We ran PBEsol on the band of the bend of OH bonded to Si (mixed with the Si-O stretch of OH bonded to Si; motion of the slab's own bonds; the lower in wavenumber of 2 such; one mode per cell) at the reacting site after the step O-HfBr3* + H2O → O-HfBr2(OH)* + HBr (earlier: HfBr4 binds at O-H and loses Br as HBr) on α-cristobalite SiO2(101) with a single-silanol density of 4.9 nm⁻² (in-plane cell area of 1.6 nm²) (remark: not checked against measurements; the product may have lower forms) and found that its infrared intensity (per cell, field normal to the surface) is 20 km/mol.